Computed values

Task: estimate the PBEsol+D3(BJ) result for ZnCdBa2O2S2 in P3m1 (remark: doubtful).
Answer: hole mass (harmonic mean over directions) 0.560 m_e

Task: estimate the hybrid DFT (HSE06) result for Cu4Si2Se5S in Cm.
Answer: hole mass (harmonic mean over directions) 0.647 m_e and energy of mixing from Cu2SiS3 and Cu2SiSe3 in the Cmc21 structure 8.721 meV/atom

Q: What does DFT (LDA) give for SnSiGe2Se8 in C2?
A: The hole mass (harmonic mean over directions) is 0.519 m_e.

Q: What does DFT (r2SCAN) give for PbF3 in Fm-3m?
A: The hole mass (harmonic mean over directions) is 0.890 m_e.

Task: estimate the rev-vdW-DF2 result for GeSSe in P21/c.
Answer: hole mass (harmonic mean over directions) 0.535 m_e

Q: What does DFT (r2SCAN) give for the indium gallium scandium phosphide In3GaSc2P6 in C222?
A: The hole mass (harmonic mean over directions) is 0.611 m_e and the median energy of the optical transitions is 3.991 eV.

Q: What does MGGAC give for Al10As8BiP in P-4?
A: The hole mass (harmonic mean over directions) is 0.375 m_e.

Q: What does PBEsol+D3(BJ) give for the rubidium strontium antimonide RbSrSb in P4/nmm (remark: doubtful)?
A: The hole mass (harmonic mean over directions) is 0.912 m_e.

Q: What does r²SCAN+rVV10 give for SbVO4 in I41/a?
A: The hole mass (harmonic mean over directions) is 0.837 m_e.

Task: estimate the DFT (PBEsol) result for the magnesium cadmium zinc sulfide MgCdZn2S4 in I-42m.
Answer: hole mass (harmonic mean over directions) 0.428 m_e, shear modulus (Hill average) 24.14 GPa, Young's modulus (Hill average) 64.80 GPa, elastic constant C11 85.12 GPa, elastic constant C12 58.66 GPa and elastic constant C13 59.06 GPa

Task: estimate the DFT (r2SCAN) result for InSbO3 in R3m (remark: doubtful).
Answer: hole mass (harmonic mean over directions) 1.944 m_e

Task: estimate the mTASK result for ZrHf4S4Se6 in Cm.
Answer: hole mass (harmonic mean over directions) 0.337 m_e

Q: What does DFT (LDA) give for Cu2TeBr6 in R-3 (remark: doubtful)?
A: The hole mass (harmonic mean over directions) is 2.018 m_e.

Task: estimate the DFT (PBEsol) result for the magnesium mercury zinc sulfide Mg2HgZnS4 in I-42m.
Answer: hole mass (harmonic mean over directions) 0.436 m_e, shear modulus (Hill average) 20.49 GPa, Young's modulus (Hill average) 55.45 GPa, elastic constant C11 79.99 GPa and elastic constant C12 56.58 GPa

Q: What does DFT (r2SCAN) give for AcLaS4 in Cm?
A: The hole mass (harmonic mean over directions) is 0.715 m_e.

Q: What does DFT (PBEsol) give for Hg4N2ICl in P63/mmc (remark: doubtful)?
A: The hole mass (harmonic mean over directions) is 0.794 m_e.

Task: estimate the DFT (r2SCAN) result for ordered Ba0.25Sr0.75O2 in Fmmm (remark: doubtful).
Answer: hole mass (harmonic mean over directions) 1.843 m_e

Task: estimate the LAK result for Rb2TeBr4I2 in I4/m.
Answer: hole mass (harmonic mean over directions) 1.065 m_e

Q: What does DFT (LDA) give for Al4Si2SeS in I-4?
A: The hole mass (harmonic mean over directions) is 0.577 m_e, the shear modulus (Hill average) is 33.31 GPa, the Young's modulus (Hill average) is 85.98 GPa, the highest zone-centre vibration of the computed cell is 471.4 cm⁻¹, the energy of mixing from Al2SiS and Al2SiSe in the I-42d structure is 2.969 meV/atom and the Poisson's ratio (Hill average) is 0.291.

Task: estimate the DFT (r2SCAN) result for TaNbSbO7F in Amm2.
Answer: hole mass (harmonic mean over directions) 2.190 m_e

Q: What does DFT (LDA) give for In2TeSe in Cm?
A: The hole mass (harmonic mean over directions) is 0.185 m_e.

Task: estimate the DFT (r2SCAN) result for Cu2B2S2TeSe in C2.
Answer: hole mass (harmonic mean over directions) 0.442 m_e, shear modulus (Hill average) 52.46 GPa, Young's modulus (Hill average) 133.5 GPa, energy of mixing from CuBSSe and CuBSTe in the I212121 structure 9.692 meV/atom, Poisson's ratio (Hill average) 0.272 and longitudinal speed of sound in a polycrystal 5.635 km/s

Q: What does PBEsol+D3(BJ) give for GaAlGe2S6 in P312?
A: The hole mass (harmonic mean over directions) is 1.002 m_e.

Task: estimate the DFT (PBEsol) result for Al2MgSe2S2 in C2.
Answer: hole mass (harmonic mean over directions) 1.097 m_e, shear modulus (Hill average) 19.18 GPa, Young's modulus (Hill average) 49.85 GPa, highest zone-centre vibration of the computed cell 458.8 cm⁻¹, energy of mixing from MgAl2Se4 and MgAl2S4 in the I-42m structure 2.214 meV/atom and Poisson's ratio (Hill average) 0.299

Task: estimate the rVV10 result for a freestanding sheet of ZrTeS4 in P2/m (4L) (remark: doubtful).
Answer: hole mass (harmonic mean over directions) 0.185 m_e

Task: estimate the MS2 result for PbSn2TeO4Br2 in Amm2.
Answer: hole mass (harmonic mean over directions) 1.401 m_e

Task: estimate the r²SCAN+rVV10 result for a sheet of Pt3NiO8 in R-3m (1 layer).
Answer: hole mass (harmonic mean over directions) 3.627 m_e

Task: estimate the DFT (r2SCAN) result for Cd3Mg2STe4 in R3m.
Answer: hole mass (harmonic mean over directions) 0.339 m_e

Q: What does DFT (r2SCAN) give for KMnCl3 in P4/mbm (remark: not the ground state; doubtful)?
A: The hole mass (harmonic mean over directions) is 0.740 m_e.

Q: What does DFT (r2SCAN) give for CdGaAsS in R3m?
A: The hole mass (harmonic mean over directions) is 0.150 m_e.

Q: What does DFT (PBEsol) give for Cs2HgSnTe4 in I-42m?
A: The hole mass (harmonic mean over directions) is 0.477 m_e, the shear modulus (Hill average) is 7.52 GPa, the Young's modulus (Hill average) is 19.55 GPa, the elastic constant C11 is 27.58 GPa and the elastic constant C12 is 10.44 GPa.

Q: What does HLE16 give for Li3Hg2In3S8 in P-4?
A: The hole mass (harmonic mean over directions) is 0.930 m_e.